Computed values

* amorphous Ga-Zn oxide (Ga:Zn = 5:1), O atom (bonded to 3 Ga; 3.56 Å from the defect) at an O vacancy (charge 0; the missing O was bonded to 3 Ga; nearest metals Ga at 1.3 Å, Ga at 1.4 Å, Ga at 3.0 Å, Ga at 3.2 Å and Ga at 3.5 Å): r2SCAN (remark: such values missed their lab check; a learned potential made the glass; includes a lasting rearrangement of the glass) C_Q (e²qQ/h) of ¹⁷O 4.96 MHz, asymmetry η_Q of the quadrupole coupling tensor 0.86
* o-HfO2 (space group Pca2_1), Al–Sc defect pair (Al_Hf–Sc_Hf), charge -1, spin 1/2, about C1 symmetry, nucleus: Hf with 7 O at 2.06 to 2.33 Å, 3.61 Å from the atom with the most spin: DD-PBE0 on HSE06 geometries (remark: this charge is never the stable one; the electron may be partly the host's own; the isotropic part lacks core polarization) isotropic hyperfine coupling constant of ¹⁷⁷Hf -3.45 MHz, axial part (A∥ − A_iso)/2 of the ¹⁷⁷Hf hyperfine tensor 0.29 MHz
* reaction of Ti(CH3CH(CH3)O)4 with Si2H6 in the gas phase to give TiH(CH3CH(CH3)O)3 and CH3CH(CH3)OSiH2SiH3: ωB97M-V//ωB97X-D3(BJ) Eckart transmission coefficient for the highest-energy transition state at 100 °C 1, Eckart transmission coefficient for the highest-energy transition state at 200 °C 1, Eckart transmission coefficient for the highest-energy transition state at 300 °C 1, Eckart transmission coefficient for the highest-energy transition state at 400 °C 1
* cubic SrTiO3 (space group Pm-3m), Au interstitial defect: r2SCAN Bader charge of the Au atom in charge state +3 1.04 e, Bader charge of the Au atom in charge state +1 0.32 e
* NH2/NH-terminated β-Si3N4(0001) (6.0 NH2 nm⁻², 6.0 NH nm⁻²), loss peak (mostly the symmetric C-H stretch of CH3 bonded to N) in the infrared difference spectrum (after less before, reacting groups only, field normal to the surface, 20 cm-1 line width) of the step N-Hf(NH2)(NMe2)2* + NH3 → N-Hf(NH2)2(NMe2)* + HNMe2 (earlier: Hf(NMe2)4 binds at N-H and loses NMe2 as HNMe2, then NH3 replaces the grafted group's NMe2 with NH2, releasing HNMe2), 1.5 nm² supercell: r²SCAN+rVV10 (remark: such values missed their lab check in r2SCAN+rVV10; the product may have lower forms) harm. freq. 2900 cm⁻¹
* five-coordinate site of ScF3(100), reaction Sc* + 3 F* + 2 CH3COOH(g) → Sc vacancy + ScF(CH3COO)2(g) + 2 HF(g) at a top Sc atom (originally bonded to 5 F), surface unit cell of 1.62 nm²: r²SCAN+rVV10 (remark: this method missed its lab check on which materials etch; includes a rearrangement of the surface; the vacancy's form may be peculiar to r2SCAN+rVV10) total reaction energy per atom removed 4.78 eV
* reaction Ru(dmbd)(CO)3* → Ru(CH3C(CH)C(CH2)CH3)(CO)3* + H* on Al/Ru-terminated RuAl(110), dmbd: 2,3-dimethylbutadiene: rev-vdW-DF2 C–H distance in the transition state, breaking bond 1.56 angstrom, ν‡ (magnitude of the imaginary frequency, fixed slab) 822 cm⁻¹, net Bader charge of the adsorbate at the transition state -2.11 e, change in forward activation energy on including zero-point energy -0.13 eV
* cubic ZnS (F-43m) doped with Cl on 6.25% of the S sites (1.6×10²¹ cm⁻³), neutral dopants in a periodic supercell, undoped r2SCAN lattice parameters, without SOC: LAK on r²SCAN geometries (remark: the same calculation in HSE06 missed its lab check) calculated band gap change of the undoped host at the same electron concentration in a jellium background 0.001 eV
* amorphous indium gallium zinc oxide with an atomic ratio of In:Ga:Zn = 3:1:1, O atom (bonded to 2 In and 1 Zn; 2.92 Å from the defect) at an O vacancy (charge +2; the missing O was bonded to 4 In; nearest metals In at 2.2 Å, In at 2.4 Å, In at 2.5 Å, In at 2.8 Å and Zn at 3.3 Å): r2SCAN (remark: not checked against measurements; a learned potential made the glass; includes a lasting rearrangement of the glass; without the cell's charged background, about 0.2 eV higher per unit of positive charge; with the core hole its sign may differ) initial-state O 1s core-level binding energy shift relative to the O average in the defect-free film 0.13 eV, initial-state O 1s core-level binding energy shift relative to the same atom in the defect-free structure 0.27 eV
* amorphous indium gallium zinc oxide with an atomic ratio of In:Ga:Zn = 5:1:6, O atom (bonded to 2 In and 1 Zn; 3.64 Å from the defect) at an O vacancy (charge 0; the missing O was bonded to 3 In and 1 Zn; nearest metals Zn at 1.6 Å, In at 2.1 Å, In at 2.3 Å, In at 2.8 Å and In at 2.9 Å): r2SCAN (remark: such values missed their lab check; a learned potential made the glass) C_Q (e²qQ/h) of ¹⁷O 4.43 MHz, asymmetry η_Q of the quadrupole coupling tensor 0.37
* one Ar atom on free-standing graphene with a trivacancy: HSE06-D3(BJ) on r²SCAN+rVV10 geometries (remark: r2SCAN+rVV10 missed its lab check on the few such cases measured; partly strain, at r2SCAN+rVV10's lattice constant) ΔE (free gas → permeation TS) 4.65 eV
* a-In-Zn-O (cation ratio In:Zn = 1:5), Zn atom (bonded to 4 O; 3.79 Å from the defect) at an O vacancy holding one H (charge -1; as H on metal; the missing O was bonded to 4 Zn; nearest metals Zn at 1.7 Å, Zn at 1.8 Å, Zn at 1.9 Å, Zn at 2.1 Å and Zn at 3.2 Å): LAK on r²SCAN geometries (remark: such values missed their lab check; a learned potential made the glass; it may ionize in a larger cell; metals trap two of the electrons, and in HSE06 such forms are almost never as stable as charge +1) ⁶⁷Zn C_Q -23.5 MHz
* antipolar orthorhombic (Pbca) Hf0.5Zr0.5O2 with Ba on 6.25% of the cation sites and Ta on 12.5% of the cation sites, stress-free, one quasi-random Hf13Zr13Ta4Ba2O64 cell: HSE06 on r²SCAN+rVV10 geometries (remark: not checked against measurements) calculated band gap E_g (counting any defect levels) 4.46 eV
* polar o-phase of ZrO2 (Pca2₁), (101) film at +3% in-plane biaxial strain, single-domain switching via the tetragonal structure: r²SCAN+rVV10 (remark: not checked against measurements; the tetragonal structure is distorted) activation barrier for ferroelectric switching 8.4 meV per formula unit, half of the polarisation reversal 2P_s along the c-axis 41.8 μC cm⁻², out-of-plane P_s 29.3 μC cm⁻²
* Cu (space group Fm-3m), cleavage fracture on a (111) plane decorated with Sn_Cu substitutional defects, 1 Sn per 3 primitive in-plane unit cells (planar density 6.03 × 10¹⁴ cm⁻²), electrically neutral cell, fracture plane between layers initially 2.06 Å apart: r2SCAN decohesion stress at 2.2 Å opening without atomic relaxation 2.03 GPa
* amorphous indium gallium zinc oxide with an atomic ratio of In:Ga:Zn = 3:2:1, O atom (neighbours Ga at 1.81 Å (which has 4 O), Zn at 2.00 Å (4 O), In at 2.08 Å (5 O); 2.46 Å from the defect) at an O vacancy (charge +2; the missing O was bonded to 1 In, 1 Ga and 1 Zn; nearest metals In at 2.2 Å, Ga at 2.5 Å, Zn at 2.7 Å, Zn at 2.7 Å and In at 3.5 Å), spectral broadening 1 eV, measured ZnO peak used as the energy calibration standard: r²SCAN with a full core hole (remark: not checked against measurements; a learned potential made the glass) σ_peak (O K-edge absorption, 1st of 3 peaks) 0.81 Mb, cross section at the 2nd of 3 maxima in the O K-edge NEXAFS 0.72 Mb, oxygen K-edge X-ray absorption cross section at peak 3 of 3 0.39 Mb
* H2PO4⁻-induced splitting of the Si–N bond of the water-solvated silicon nitride cluster Si(NH2)2(OH)-N(SiH3)2, microsolvated by 3 extra waters, 1 mol/L etchant, associative route: ωB97M-V/C-PCM//B3LYP-D4 (remark: this method missed its lab check) free energy of adduct intermediate IM3 with respect to the isolated reactants at 25 °C 25.6 kJ mol⁻¹, ΔG‡ of TS4 (Si–N bond scission) measured from the separated reactants at 25 °C 30.5 kJ mol⁻¹, Gibbs free energy of the product complex relative to the separated reactants at 25 °C -0.2 kJ mol⁻¹
* solid Li2(diglyme)(hfac)2(H2O), molecular crystal, space group P-1, 2 formula units per primitive cell, an ordered model of a disordered crystal: r²SCAN-D4//rev-vdW-DF2 (remark: the same calculation in rev-vdW-DF2 missed its lab check on differences between like compounds) enthalpy of sublimation at 298 K 163.3 kJ mol⁻¹
* substitutional Ni on the Ti site at the coherent C54 TiSi2(001)/O-terminated α-quartz SiO2(0001) interface, 1 solute atom/0.59 nm², supercell matching 1:1 surface cells, rotation θ = 0.1°, ε(SiO2) = -2.9%, -3.4%, with a < b < c: PBEsol (remark: not checked against measurements; an idealized interface, with no sites tried inside the SiO2) energy change on moving the solute from a substitutional site in bulk TiSi2 to the most stable segregation site -1.19 eV
* Se-doped AlAs (F-43m, 6.8×10²⁰ cm⁻³, 3.12% of As sites substituted), neutral dopants in a periodic supercell, undoped r2SCAN lattice parameters, without SOC: HSE06 on r²SCAN geometries (remark: not checked against measurements) electron–dopant coupling strength (RMS matrix element × cell volume, Δk = 1.11 Å⁻¹, 0.00 eV from the CB edge) 73 eV Å³
* a-InGaZnO4 (6.9 OH/nm²), reaction O-H* + InMe2(dmp) → O-InMe(dmp)* + CH4 (first ligand exchange; dmp = 3-dimethylaminopropyl), 1.16 nm² surface cell: HSE06-D3(BJ)//r²SCAN+rVV10 (remark: one patch of a glass that a learned potential made) energy of the slab's lowest unoccupied state relative to the vacuum level after reaction and removal of any gas-phase product -3.13 eV
* the reactant complex of the gas-phase abstraction Al(CH3)2Cl + Br → Al(CH2)(CH3)Cl + HBr, doublet: ωB97X-D3(BJ) C-H bond length (bond that breaks during the reaction) 1.09 angstrom, C–H Mayer BO (bond cleaved in the reaction) 0.94, Br-H internuclear distance for the bond formed in going from reactants to products 3.36 angstrom, bromine-hydrogen bond order from Mayer analysis for the bond that the reaction forms 0.00
* GaN, F–Fe defect pair (F_N–Fe_Ga), charge +2, spin 5/2, about Cs symmetry, nucleus: N with 1 Fe at 1.91 Å and 3 Ga at 1.95 to 1.97 Å, 1.91 Å from the atom with the most spin, mean of 2 alike: HSE06 smallest-magnitude principal value of the ¹⁴N hyperfine tensor 3.14 MHz, ¹⁴N principal hyperfine coupling constant (middle by magnitude) 3.41 MHz, largest-magnitude principal value of the ¹⁴N hyperfine tensor 6.29 MHz, core-polarization correction to the ¹⁴N Fermi-contact hyperfine coupling -1.89 MHz
* MoC (space group P-6m2), Ag migration by the interstitial mechanism: optB86b-vdW on r²SCAN geometries (remark: not checked against measurements) migration barrier within the (001) plane 1.84 eV, migration barrier in all three dimensions 3.32 eV, solution energy at the highest saddle point, relative to bulk Ag 13.08 eV, true interstitial energy above the ground-state configuration on a host lattice site 1.25 eV, activation energy for migration as a true interstitial, with no stop on a host atom's site 3.44 eV